## ScMoO4 (P-1)
r2SCAN, of the electrons alone, at long wavelengths results
Δn: 0.494
real part of the refractive index: 2.608

## PbLaBiO4 (I4mm)
HSE06 with spin-orbit coupling results
HSE06 VBM valley splitting: 49 meV

## KCsO (No. 129)
r²SCAN results
net spin moment: 0.00 μ_B/atom

## Y2Li2S3 (No. 166)
GGA-PBEsol results
theoretical density: 3.77 g cm⁻³
DOS(E_F): 0.25 per eV per atom